DFT results

Q: What does r2SCAN give for an O atom (bonded to 2 In and 1 Ga; 3.90 Å from the defect) (the higher in coupling of 2 such) at interstitial H (charge -1; as H on metal; nearest metals Ga at 1.5 Å, In at 3.0 Å, Ga at 3.2 Å, Ga at 3.4 Å and Ga at 3.5 Å) in amorphous InGaZnO4 of low density (4.75 g/cm³) (remark: such values missed their lab check; a learned potential made the glass; usually not the lowest form at this charge)?
A: The ¹⁷O QCC (C_Q) is 3.38 MHz and the quadrupolar asymmetry parameter ηQ is 0.50.